Calculated properties

The (10-10) surface of TiHfSi (P-62m) (d_slab = 6.0 Å) was studied in r2SCAN, where its surface energy γ equals 2.58 J/m^2.

Within r2SCAN, the (001) surface of Y4CTe2 (C2/m) (d_slab = 14.6 Å) is found to have a surface energy γ of 0.54 J/m^2.

Within r2SCAN, the (101) surface of Cu4Ag (P4/nmm) (d_slab = 10.7 Å) (remark: doubtful: this method may have relaxed the cell to another structure than the given one) is found to have a surface energy γ of 1.56 J/m^2.

Within vdW-DF-C09, the (100) surface of Ni8Hf (I4/mmm) (d_slab = 7.6 Å) (remark: doubtful: it includes the strain energy of another functional's geometry) is found to have a surface energy γ of 3.26 J/m^2.

Within r²SCAN+D4, the (010) surface of Al2InP3 (Cc) (d_slab = 11.9 Å) is found to have a surface energy γ of 0.99 J/m^2.

The (10-11) surface of Cu4Ag5 (P-3m1) (d_slab = 9.5 Å) was studied in GAM (remark: doubtful: it includes the strain energy of another functional's geometry), where its surface energy γ equals 0.78 J/m^2.

Within HSE06, the (100) surface of Zn5Pd2 (P4/mbm) (d_slab = 4.4 Å) (remark: doubtful: it includes the strain energy of another functional's geometry) is found to have a surface energy γ of 1.12 J/m^2.

The (110) surface of RuMo8 (I4/mmm) (d_slab = 19.8 Å) was studied in r2SCAN, where its surface energy γ equals 3.07 J/m^2.